First-principles data

formula & symmetry & system & theory & result \\
\hline
YCrF6 & R-3 & keeping the BiCrF6 lattice & r2SCAN50 & computed band gap 11.76 eV \\
sphalerite-type cadmium telluride & - & +4.5% strain along the [110] axis, no transverse cell relaxation & DFT (LDA) & total energy per atom referenced to zero strain 13.88 meV atom⁻¹; tension-positive uniaxial stress 2.847 GPa \\